Simulation summary

Calculations on tetragonal Mn₄CoAl₅(110) surface [P4/mmm] (7.8-Å-thick slab) with r2SCAN+rVV10 (remark: doubtful: it includes the strain energy of another functional's geometry) yield a surface energy per unit area of 2.04 J/m².

With LDA, we obtain for rutile vanadium dioxide [P4₂/mnm] a net magnetization of 0.31 μB per atom.

Calculations on tetragonal Nb₈Pd [I4/mmm] with r2SCAN-L yield a near-Fermi-level density of states (DOS, window half-width ≈ 0.4 eV) of 0.945 states/eV per atom.

Calculations on the (100) face of tetragonal AcOBr (actinium oxybromide) [P4/nmm] (6.4-Å-thick slab) with r2SCAN yield a surface energy per unit area of 0.77 J/m².

Calculations on selenium on the bromine site (2-fold site) in orthorhombic InCdBr₃ [Pnma] (substitution level 1/24) with HSE06 yield a computed maximum gap around the Fermi energy of 1.326 eV, a computed electronic gap between occupied and empty levels of 1.326 eV, a total magnetic moment per cell of 1 μB and a highest spin moment of any atom of 0.278 μB.

Calculations on tetragonal CaPtCuGa₂(100) surface [I4̄m2] (6.2-Å-thick slab) with r2SCAN+SOC (remark: doubtful: it includes the strain energy of another functional's geometry) yield a surface energy per unit area of 1.07 J/m².

With MGGAC, we obtain for monoclinic Mg₅Au₆Ga [C2/m] (remark: doubtful) a near-Fermi-level density of states (DOS, window half-width ≈ 0.4 eV) of 0.313 states/eV per atom.

With v2-sregTM, we obtain for a two-dimensional (2D) nanosheet of rhombohedral SbAt₃ [R3̄] (1-layer) a hole eff. mass (directional harmonic avg.) of 1.144 m0.